We ran DFT-r2SCAN on hexagonal Ga3 Ir2 Rh1 Zr3(10-10) surface in P-62m, hexagonal (6.2 Å thick film) and found that its work function Φ is 3.80 eV. When the (010) surface of Sr2IrGa2 in C2/m (6.5 Å film) is calculated with DFT-HSE06, the work function Φ is 3.27 eV. We ran DFT-PBEsol on tetragonal Mn1 P1 Pd1(100) surface in P4/nmm, tetragonal (3.6 Å thick film) and found that its work function Φ is 4.32 eV. We ran r²SCAN+D3(BJ)-ATM on the (100) surface of AgIn2AsSe2 in I-4m2 (6.4 Å film) and found that its work function Φ is 4.67 eV. When a thin film exposing the (110) face of Au4 Ca1 Sc1 (with a thickness of about 10 Å) is calculated with HISS, the work function Φ is 3.66 eV. We ran DFT-r2SCAN on orthorhombic Mo2 Ta2 W1(010) surface in Fmm2, orthorhombic (6.8 Å thick film) and found that its work function Φ is 4.81 eV. When monoclinic In2 Nb5(001) surface in C2/m, monoclinic (14.7 Å thick film) is calculated with WC, the work function Φ is 3.61 eV. When orthorhombic Hf1 Pd4 Pt3(010) surface in Immm, orthorhombic (6.0 Å thick film) is calculated with r²SCAN+SOC, the work function Φ is 4.85 eV. We ran HSE12s on rhombohedral Ag3 Al3 Cu2(11-20) surface in R3m, rhombohedral (5.7 Å thick film) and found that its work function Φ is 4.05 eV. We ran DFT-PBEsol on trigonal Ga2 Pd2 Y1 Zn1(10-10) surface in P-3m1, trigonal (11.0 Å thick film) and found that its work function Φ is 4.52 eV. We ran AM05 on tetragonal Ge2 Y3(101) surface in P4/mbm, tetragonal (3.7 Å thick film) and found that its work function Φ is 2.39 eV. When tetragonal Ge2 Hf2 Ru1(100) surface in P4/mbm, tetragonal (6.4 Å thick film) is calculated with DFT-HSE06, the work function Φ is 4.26 eV. We ran DFT-PBEsol on hexagonal Mg1 Ni1 Sc1(10-10) surface in P-62m, hexagonal (12.1 Å thick film) and found that its work function Φ is 3.46 eV. When tetragonal Al1 Ca1 Pt1(100) surface in P4/nmm, tetragonal (10.5 Å thick film) is calculated with AM05, the work function Φ is 2.96 eV. We ran DFT (LDA) on orthorhombic Fe1 N1 Ti3(110) surface in Cmcm, orthorhombic (11.4 Å thick film) and found that its work function Φ is 3.05 eV. When tetragonal Ge3 Hf4 Mo1(101) surface in I4/mcm, tetragonal (4.7 Å thick film) is calculated with DFT-HSE06, the work function Φ is 3.88 eV. We ran HSEsol on tetragonal Au2 Co1 Zn5(100) surface in I4/mmm, tetragonal (3.9 Å thick film) and found that its work function Φ is 4.44 eV. We ran DFT-PBEsol on cubic Al12 Si1(001) surface in Im-3, cubic (11.4 Å thick film) and found that its work function Φ is 4.08 eV. When the (110) surface of Ti3AlO in Cmcm (5.8 Å film) is calculated with DFT-PBEsol, the work function Φ is 3.58 eV. When tetragonal Pt7 Si2 Zr1(100) surface in I4/mmm, tetragonal (6.0 Å thick film) is calculated with DFT-r2SCAN, the work function Φ is 5.06 eV. When hexagonal Co1 Pt5(10-10) surface in P-62m, hexagonal (12.3 Å thick film) is calculated with HISS, the work function Φ is 4.94 eV. When rhombohedral Ga2 Pt2 Sc1 Zn2(0001) surface in R-3m, rhombohedral (20.7 Å thick film) is calculated with DFT-PBEsol, the work function Φ is 4.00 eV. We ran rMS-RPBEl on monoclinic As1 Pt2 Sn1 Sr1(010) surface in P21/m, monoclinic (4.5 Å thick film) and found that its work function Φ is 3.32 eV. When the (11-20) surface of Y4InSnC2 in P-6m2 (7.1 Å film) is calculated with vdW-DF2, the work function Φ is 2.11 eV. We ran DFT-PBEsol on hexagonal Ca2 In3 Rh1(10-10) surface in P63/mmc, hexagonal (5.1 Å thick film) and found that its work function Φ is 3.13 eV. We ran DFT-r2SCAN on orthorhombic Si2 Ta1 Zr3(110) surface in Fmm2, orthorhombic (11.3 Å thick film) and found that its work function Φ is 3.42 eV. When the (100) surface of Ti2CuH2 in I4/mmm (4.7 Å film) is calculated with optB88-vdW, the work function Φ is 3.78 eV. We ran DFT-PBEsol on trigonal Cu3 Ga2 Pd4(10-10) surface in P-3m1, trigonal (10.9 Å thick film) and found that its work function Φ is 4.67 eV. When monoclinic Cl1 N2 Sr2(010) surface in C2/c, monoclinic (4.1 Å thick film) is calculated with DFT-r2SCAN, the work function Φ is 1.61 eV. When the (001) surface of PtSbAs in P21/c (6.3 Å film) is calculated with DFT-HSE06, the work function Φ is 4.98 eV. When tetragonal Cd1 Mg1 S1 Se1(110) surface in P4/mmm, tetragonal (16.3 Å thick film) is calculated with PBEsol+D3(BJ), the work function Φ is 5.02 eV. When a sheet of BaPbI in R-3m (2 layers) is calculated with MVS, the work function Φ is 4.81 eV.